Calculated properties

compound & method & remark & result \\
\hline
Pm-3m ScF3(100) on Pa-3 RuS2(100) & r2SCAN+rVV10 & - & work of separation 0.809 J/m²; shortest distance across 2.13 Å; interface dipole 1.03 eV \\
film of tetragonal yttrium tetraboride (100) on cubic indium phosphide (111)B & r2SCAN+rVV10 & this method failed a lab check: work of separation & work of separation 2.73 J/m² \\